Calculated properties

| Compound | System | Theory | Remark | Result |
|---|---|---|---|---|
| step H2* + Cl* → HCl* + H* on Ir(111) with a preadsorbed Cl coverage of 7.8 nm⁻² | slab area 1.03 × 10⁻¹⁴ cm² per cell | harmonic transition-state theory on r2SCAN+rVV10//rev-vdW-DF2 | the same calculation in rev-vdW-DF2 missed its lab check on clean surfaces' barriers; the layer rearranges into a higher form than its reference, and a lower one may exist; the search may have missed a lower arrangement of the layer | log10 of the forward rate constant in s⁻¹ at 200 °C, per site at unit coverages 8.8; log10 of the forward rate constant in s⁻¹ at 300 °C, per site at unit coverages 9.5; log10 of the forward rate constant in s⁻¹ at 400 °C, per site at unit coverages 10.0; log10 of the reverse rate coefficient in s⁻¹ per surface site at 300 °C, for unit coverages of the reacting species 8.1 |
| the reaction MoOF4* → MoOF3* + F* on Mo(110) precovered with 10.7 Si per nm² | 1.12 nm² cell | harmonic transition-state theory on optB88-vdW//rev-vdW-DF2 | the same calculation in rev-vdW-DF2 missed its lab check on clean surfaces' barriers; may be too fast, as any rise to the separated fragments isn't counted | log10(kf/s⁻¹) at 200 °C 11.1; log10(kf/s⁻¹) at 300 °C 11.3; log10(kf/s⁻¹) at 400 °C 11.4; log₁₀ of the surface reaction probability per collision from the gas phase at 300 °C 0.0 |
| reaction RuCp(CO)2* → Ru(CO)2* + (Cp)* on Ru(10-11) | - | harmonic transition-state theory on rev-vdW-DF2 | this method missed its lab check on barriers; a much lower path may exist; DFT didn't follow the whole path | log10(kf/s⁻¹) at 200 °C -1.7; log10(kf/s⁻¹) at 300 °C 0.9; log10(kf/s⁻¹) at 400 °C 2.7; log10 of the reverse rate coefficient in s⁻¹ per surface site at 300 °C, for unit coverages of the reacting species -4.4 |
| the reaction Rh(cod)(Cp)* → Rh(cyclo[CCH2CH2CHCHCH2CH2CH])(Cp)* + H* on Rh(211) | cod: 1,5-cyclooctadiene | harmonic transition-state theory on r2SCAN+rVV10//rev-vdW-DF2 | the same calculation in rev-vdW-DF2 missed its lab check on barriers; an adsorbate's ring lies on the surface, and has nearly left its metal; the slab's lower magnetic state isn't used | log10(kf/s⁻¹) at 200 °C 10.5; log10(kf/s⁻¹) at 300 °C 11.0; log10(kf/s⁻¹) at 400 °C 11.3; log10 of the reverse rate coefficient in s⁻¹ per surface site at 300 °C, for unit coverages of the reacting species -5.2 |
| cyclo[CH(SiI)CHCHCHCH]* dissociating to (Cp)* + SiI* on the molybdenum/silicon-terminated tetragonal MoSi2(110) surface | - | harmonic transition-state theory on r2SCAN+rVV10//rev-vdW-DF2 | the same calculation in rev-vdW-DF2 missed its lab check on barriers; the saddle has no imaginary mode on a rigid slab; the barrier may be too low, as DFT didn't follow the whole path; a much lower path may exist | log10(kf/s⁻¹) at 200 °C 0.4; log10(kf/s⁻¹) at 300 °C 2.9; log10(kf/s⁻¹) at 400 °C 4.6; log10 of the reverse rate coefficient in s⁻¹ per surface site at 300 °C, for unit coverages of the reacting species 5.1 |
| splitting of SiI2CH2CHCH2* into CH2CHCH2* and SiI2* on the (010) face of NiSi terminated by nickel and silicon (b the shortest axis, c the longest) | - | harmonic transition-state theory on rev-vdW-DF2 | this method missed its lab check on barriers; further bonds break past the saddle | log10(kf/s⁻¹) at 200 °C -0.9; log10(kf/s⁻¹) at 300 °C 1.7; log10(kf/s⁻¹) at 400 °C 3.6; log10 of the reverse rate coefficient in s⁻¹ per surface site at 300 °C, for unit coverages of the reacting species 1.0 |
| CHCN* → CH* + CN* on Hf/N-terminated HfN(100) | - | harmonic transition-state theory on optB88-vdW//rev-vdW-DF2 | the same calculation in rev-vdW-DF2 missed its lab check on barriers; the barrier may be too low, as DFT didn't follow the whole path | log10(kf/s⁻¹) at 200 °C -12.4; log10(kf/s⁻¹) at 300 °C -7.9; log10(kf/s⁻¹) at 400 °C -4.8; log10 of the reverse rate coefficient in s⁻¹ per surface site at 300 °C, for unit coverages of the reacting species 3.3 |
| Ta(CH3O)(NH2)* + H* → Ta(NH2)* + CH3OH* on the N-terminated ε-TaN(10-11) surface | - | harmonic transition-state theory on rev-vdW-DF2 | this method missed its lab check on barriers; the saddle is only one stage's, and another may be higher; DFT didn't follow the whole path | log10 of the forward rate constant in s⁻¹ at 200 °C, per site at unit coverages -19.5; log10 of the forward rate constant in s⁻¹ at 300 °C, per site at unit coverages -13.8; log10 of the forward rate constant in s⁻¹ at 400 °C, per site at unit coverages -9.8; log10 of the reverse rate coefficient in s⁻¹ per surface site at 300 °C, for unit coverages of the reacting species 4.9 |
| the reaction cyclo[C(CH3)CH2CH2CHCH]* → MeCpH* + H* on Al-terminated D023-ZrAl3(110) | MeCpH: 1-methylcyclopentadiene | harmonic transition-state theory on RPBE//rev-vdW-DF2 | - | log10(kf/s⁻¹) at 200 °C 0.8; log10(kf/s⁻¹) at 300 °C 3.0; log10(kf/s⁻¹) at 400 °C 4.5; log10 of the reverse rate coefficient in s⁻¹ per surface site at 300 °C, for unit coverages of the reacting species 5.6 |
| the reaction CHC* → C2* + H* on Ru/Si-terminated CsCl-type RuSi(110) precovered with 14.4 Si per nm² | 0.97 nm² cell | harmonic transition-state theory on RPBE//rev-vdW-DF2 | an adsorbed state may be short-lived; the barrier may be too high, as the path starts above the reactants' lowest state; the surface itself rearranges | log10(kf/s⁻¹) at 200 °C -5.5; log10(kf/s⁻¹) at 300 °C -2.1; log10(kf/s⁻¹) at 400 °C 0.3 |
| Si3H8* dissociation to SiH3SiHSiH3* + H* on the (111) face of Si-terminated NiSi2 carrying 1.7 PF3 per nm² | slab area 1.15 × 10⁻¹⁴ cm² per cell | harmonic transition-state theory on RPBE//rev-vdW-DF2 | the reactant is unbound in this method, so this means little | log10(kf/s⁻¹) at 200 °C 5.3; log10(kf/s⁻¹) at 300 °C 6.5; log10(kf/s⁻¹) at 400 °C 7.4 |
| surface reaction SiBr2I(a) → SiBr2(a) + I(a) on the Si termination of HfSi(210) (unit cell axes b < c < a) | - | harmonic transition-state theory on r2SCAN+rVV10//rev-vdW-DF2 | the same calculation in rev-vdW-DF2 missed its lab check on barriers | log10(kf/s⁻¹) at 200 °C 11.9; log10(kf/s⁻¹) at 300 °C 12.0; log10(kf/s⁻¹) at 400 °C 12.1; log10 of the reverse rate coefficient in s⁻¹ per surface site at 300 °C, for unit coverages of the reacting species 9.1 |
| SiF3I* → SiF2I* + F* on the Si-terminated Mo5Si3(110) surface | - | harmonic transition-state theory on r2SCAN+rVV10//rev-vdW-DF2 | the same calculation in rev-vdW-DF2 missed its lab check on barriers; the saddle is mainly another motion than the bond's breaking | log10(kf/s⁻¹) at 200 °C 1.3; log10(kf/s⁻¹) at 300 °C 3.1; log10(kf/s⁻¹) at 400 °C 4.5; log10 of the reverse rate coefficient in s⁻¹ per surface site at 300 °C, for unit coverages of the reacting species -1.3; log₁₀ of the surface reaction probability per collision from the gas phase at 300 °C -9.7 |
| SiHCl3* → SiCl3* + H* on F-precovered, Si-terminated tetragonal WSi2(112) (14.5 F/nm²) | slab area 1.24 × 10⁻¹⁴ cm² per cell | harmonic transition-state theory on RPBE//rev-vdW-DF2 | the surface itself rearranges; the layer rearranges into a lower form than its reference; the layer has a lower arrangement that the search missed; counts from the reactant's rearranged layer; may include a further rebuilding of the surface; the barrier may be too low, as DFT didn't follow the whole path; may be too fast, as any rise to the separated fragments isn't counted; the reactant is unbound in this method, so this means little | log10(kf/s⁻¹) at 200 °C -8.3; log10(kf/s⁻¹) at 300 °C -4.6; log10(kf/s⁻¹) at 400 °C -2.0 |
| SiCl3N(CH3)2* → N(CH3)2* + SiCl3* on Co/Si-terminated CoSi2(110) | - | harmonic transition-state theory on rev-vdW-DF2 | this method missed its lab check on barriers; DFT didn't follow the whole path | log10(kf/s⁻¹) at 200 °C 6.0; log10(kf/s⁻¹) at 300 °C 7.1; log10(kf/s⁻¹) at 400 °C 7.8; log10 of the reverse rate coefficient in s⁻¹ per surface site at 300 °C, for unit coverages of the reacting species -1.2; log₁₀ of the surface reaction probability per collision from the gas phase at 300 °C -4.6 |
| surface reaction CHCCHC_ads → CCHCC_ads + H_ads on RuAl(110), Al/Ru termination | - | harmonic transition-state theory on r2SCAN+rVV10//rev-vdW-DF2 | the same calculation in rev-vdW-DF2 missed its lab check on barriers; the slab's lower magnetic state isn't used | log10(kf/s⁻¹) at 200 °C 6.9; log10(kf/s⁻¹) at 300 °C 8.0; log10(kf/s⁻¹) at 400 °C 8.8; log10 of the reverse rate coefficient in s⁻¹ per surface site at 300 °C, for unit coverages of the reacting species 6.0 |